Simulation summary

NbO4Ti in No. 119 was studied in PBE (remark: doubtful), where its near-Fermi-level density of states (DOS, window half-width ≈ 0.4 eV) equals 0.506 states/eV per atom and its spin polarization around the Fermi energy equals 56.24 %.
Within PBEsol, the V(In)× defect in AsGaInN in No. 160 (28-atom simulation cell) is found to have a largest host-atom relaxation distance of 0.613 Å.
Within HSE06@PBE, AlGa2In3N6 in No. 157 is found to have a computed E_g of 1.47 eV.
Within PBE, Sc3In2N5 in C2/m is found to have a lattice parameter a of 10.28 Å, a b of 4.592 Å, a length of lattice vector c of 7.244 Å and a β angle of the conventional unit cell of 134.8 degrees.
Within MACE-MPA-0 (machine-learned potential), BiNa6O8Sb in No. 3 is found to have a formation enthalpy of -1.65 eV atom⁻¹.
Within PBEsol, the V(Hf)× defect in Hf2O8TiZr in No. 121 (24-atom supercell, referenced to the pure elements) is found to have a defect formation enthalpy ΔH_f of 15.44 eV.
Within PBE, the Ge(Al) defect in AlCu2GaS4 in No. 82 (1/4 substitution) is found to have a lattice parameter a of 5.376 Å, a length of lattice vector c of 10.66 Å, a ⟨d_NN⟩ (dopant site, 4-fold coordination) of 2.441 Å and a ΔV_atom/V_atom of 1.439 %.
Within PBEsol, InO3W in No. 221 is found to have a density of 9.258 g cm⁻³, a mean NN distance of 2.145 Å, a lattice parameter a of 3.962 Å and a mean interatomic distance between indium and its 3 nearest neighbouring atoms of 2.801 Å.